{"formula": "Ru at the Σ17 (530)[001] symmetric tilt grain boundary in bcc Mo", "case": "substituting for Mo, 1.15 solute atoms per nm²", "xc": "r2SCAN + Landauer transport", "remark": "this method missed its lab check on pure metals' clean boundaries; may not be converged", "specific resistance added to the clean boundary's [fΩ m²]": -0.047, "specific resistance [fΩ m²]": 0.814, "mean electron reflection probability [%]": 49.3, "Landauer conductance per area [×10¹⁵ S/m²]": 0.6063}
{"formula": "Cl at the Σ5 (001) twist grain boundary in fcc Cu", "case": "substituting for Cu, 1.56 solute atoms per nm²", "xc": "LAK + Landauer transport", "remark": "the same calculation in r2SCAN missed its lab check on pure metals' clean boundaries; may not be converged", "specific resistance added to the clean boundary's [fΩ m²]": 0.173, "specific resistance [fΩ m²]": 0.329, "mean electron reflection probability [%]": 26.7, "Landauer conductance per area [×10¹⁵ S/m²]": 0.8096}
{"formula": "Mo impurity at the hcp Ru (10-12)[1-210] symmetric tilt GB", "case": "dopant on Ru site, 5.84 dopant atoms/nm²", "xc": "LAK + Landauer transport", "remark": "the same calculation in r2SCAN missed its lab check on pure metals' clean boundaries; may not be converged", "specific resistance added to the clean boundary's [fΩ m²]": -0.008, "specific resistance [fΩ m²]": 0.542, "mean electron reflection probability [%]": 48.6, "Landauer conductance per area [×10¹⁵ S/m²]": 0.8972}